crystal  symmetry  case  method  remark  mean density of states in a window of roughly ±0.4 eV centred on EF [states/eV per atom]  spin polarisation near the Fermi level [%]  maximum spin magnetic moment on a single atom [Bohr magnetons]
Ba3 Fe2 Se9 Sr1  No. 156  at 3 GPa  HSE06  not the ground state  0.293  -1.40  3.658